With r2SCAN shifted to the HSE06 gap, we obtain for CsPrSe2O8 (P-3) (remark: 4f levels left out) a direct absorption edge (α = 1 μm⁻¹) of 6.60 eV, a calculated E_onset − E_g of 0.43 eV, a direct absorption edge (α = 10 μm⁻¹) of 7.41 eV, an absorption coefficient at 589 nm from direct transitions of 0.00 per μm and a theoretical maximum power conversion efficiency of a 0.5 μm thick solar cell from direct absorption of 0.0 %.
Calculations on CuTlTe (P-6m2) with r2SCAN+rVV10 yield a g(E_F) of 0.16 per eV per atom.